Calculated properties

| Formula | Space group | System | Method | Remark | Result |
|---|---|---|---|---|---|
| LaYCo | Immm | +1.6% uniaxial deformation along [100], cell otherwise fixed | PBEsol | - | lowest optical phonon frequency at Γ (imaginary shown as negative) 54.98 cm⁻¹ |
| CsRb5Au2Br4 | C2/m | - | evGW@r2SCAN | - | theoretical smallest direct gap 6.002 eV |
| BaYCuSe3 | Cmcm | - | HSE06 | - | theoretical E_gap 1.84 eV |
| Ru5Ge | P2/m | +2% uniaxial deformation along [010], cell otherwise fixed | r2SCAN+SOC | - | DOS within ~0.2 eV of EF 1.051 states/eV per atom; energy difference ΔE with respect to the unstrained lattice 6.650 meV/atom; axial stress under uniaxial loading (tensile positive) 7.588 GPa |
| ZnCdTe2 | Pmc21 | - | r2SCAN | - | ω_max(Γ) of the simulation cell 176.2 cm⁻¹ |
| A15 Mo3Sn | Pm-3n | +0.8% biaxial strain in the (110) plane | HSE06 | - | lowest optical phonon frequency at Γ (imaginary shown as negative) 103.3 cm⁻¹ |
| La3CuGe3 | Imm2 | - | r2SCAN | without LO-TO splitting | highest Γ-point phonon frequency 236 cm⁻¹ |
| MoTlOCl4 | C2 | -0.75% equibiaxial strain in (100) | r2SCAN | - | largest local magnetic moment (spin contribution) 0.468 μB |